First-principles data

[optB88-vdW] hexagonal Rh3Ti (No. 194), Au dopant on a Rh site, sublattice concentration 1/18 (remark: doubtful: it includes the strain energy of another functional's geometry): substitutional energy = 0.32 eV